PBEsol ΔSCF on r2SCAN+rVV10 geometries predicts that a Ru atom (bonded to 7 C, and to 2 Al of the surface) of intact adsorbed tricarbonyl(1,3-cyclohexadiene)ruthenium on pristine RuAl (110) facet (adsorption density 1.00 nm⁻²) (remark: not checked against measurements; less sure for a transition metal in a compound) has a core-level Ru 3d5/2 binding-energy shift (relative to Ru bonded to 7 C in gaseous Ru(chd)(CO)3, after adding the adsorbate-free surface's work function) of -2.21 eV.